Computed values

Cs2H2P2O7 in C2/c, No. 15 by r²SCAN => elastic modulus c11 35.2 GPa, elastic modulus c12 14.1 GPa, elastic modulus c13 14.0 GPa, elastic modulus c22 60.8 GPa, elastic modulus c23 20.1 GPa, elastic modulus c33 37.8 GPa
Bi3Rh3Nb2Mg in Cc, No. 9 by r²SCAN => elastic modulus c46 -1.4 GPa